Computed values

Formula	Space group	Case	experimental value	Method	Calculated Eg [eV]
Mg4CdO5	I4/m	on the lattice of Mg4ZnO5	-	DD-RSH-CAM	6.06
Mo₂ZrS₈	P3̄m1, No. 164	-	-	rVV10	0.56
V₂HfS₂Se₃Te	Cm, No. 8	-	-	HISS	0.00
Nb4Si3GeS4	I-42m	-	-	HSE06+D3(BJ)	0.00
MgPd5	P-62m	on the lattice of RuPd5	-	HSEsol	0.00
Rb₂SeBr₄	I4/mmm, No. 139	-	-	evGW0@r2SCAN	4.46
AgAlSiS4	I-4	-0.5% biaxial strain in the (001) plane	-	r2SCAN	3.37
InZnAg₂	R3m, No. 160	-	-	HSEsol	0.00
InGaAl2P4	Cm	-4.5% biaxial strain in the (001) plane, other dimensions held	-	MS1	1.52
V₂HfS₄Se₂	P3̄m1, No. 164	-	-	LDA	0.00
Zn₂LiNaCs₂Se₄	C222, No. 21	-	-	GW (G₀W₀@PBEsol)	2.91
beta-tin	I4₁/amd, No. 141	biaxially strained by -2% in the (110) plane	unstrained Sn (I41/amd): band gap 0 eV (a metal, no gap)	HSE06	0.00
ZnMg₃O₄	C2/m, No. 12	+1.5% (100) biaxial strain, out-of-plane dimension fixed	-	HSEsol	4.80
TiAuAgCs₂S₄	C222, No. 21	at p = 1.5 GPa	-	r2SCAN+SOC	1.49
hexagonal sodium antimonide	-	at p = 4 GPa	Na3Sb (hexagonal, Na3As type, P63/mmc): band gap 1.1 eV (n-type)	HSE06	1.44
Zn₇MgO₈	P3m1, No. 156	-	-	DD-RSH-CAM	4.42